crystal, case, theory, remark, result
"In-Ga-Zn oxide (amorphous, 3:2:1 metal atomic ratio)", "In atom (bonded to 6 O at 2.11 to 2.34 Å), no defects, quench #1", r2SCAN with semicore states, "such values missed their lab check, which had only other elements; a learned potential made the glass", ¹¹⁵In C_Q -77 MHz
InGaZnO₄ quenched into the amorphous state at 270 K ps⁻¹, "In atom (bonded to 6 O; 2.67 Å from the defect) at interstitial H (charge -1; as a hydroxyl; nearest metals Zn at 2.6 Å, In at 2.7 Å, In at 2.7 Å, In at 2.7 Å and In at 2.9 Å)", r²SCAN, "such values missed their lab check, which had only other elements; a learned potential made the glass; it may ionize in a larger cell; metals trap two of the electrons, and in HSE06 such forms are almost never as stable as charge +1", ¹¹⁵In C_Q 272 MHz; asymmetry ηQ of the quadrupole coupling tensor 0.27